crystal; space group; system; experiment; theory; remark; electron affinity (EA) [eV]
Sb2SSeTe; Pm; two-dimensional crystal, 2 ML; -; PBE+D3(BJ); doubtful; 4.43
CdSbS2Cl; Pnma; (001) surface plane, 19.2 Å thick; -; PBE+D3; -; 4.50
CuPt-ordered Al0.5Ga0.5As; -; (11-20) surface plane, 8.0 Å thick; -; DFT (PBE); -; 4.12
SnSiS2Se2; -; sheet; -; r2SCAN meta-GGA; doubtful; 5.75
HfSn2S4Se2; Cm; two-dimensional crystal, number of layers: 1; -; PBE+D3(BJ); doubtful; 5.63
In3Al2GaSe6; -; two-dimensional crystal; -; HSE06 hybrid DFT; doubtful; 3.97
vacancy-ordered double perovskite cesium hexaiodostannate(IV); -; (111) surface plane, 20.0 Å thick; -; PBE+D3(BJ); -; 5.41
ordered Mg0.5Cd0.25Zn0.25O; P3m1; (11-20) surface plane, 6.6 Å thick; -; DFT (PBEsol); -; 4.01
wurtzite indium monoantimonide; -; (11-20) surface plane, 7.0 Å thick; InSb (zincblende, F-43m): electron affinity 4.59 eV (298 K); HSE06 hybrid DFT; -; 4.02
Zn3SeTe2; P3m1; (11-20) surface plane, 6.4 Å thick; -; RPBE+D3; -; 3.43
AlSb; F-43m; (110) surface, 19.6 Å film; electron affinity 3.65 eV (single crystal, (110) face, photoelectric threshold minus gap); DFT (PBEsol); -; 4.29
In3Al2P3As2; R3m; (11-20) surface, 8.3 Å film; -; DFT (PBE); -; 3.93